First-principles data

GeBiO$_2$I (I4mm); DFT-r2SCAN; optical transition energy (median): 5.390 eV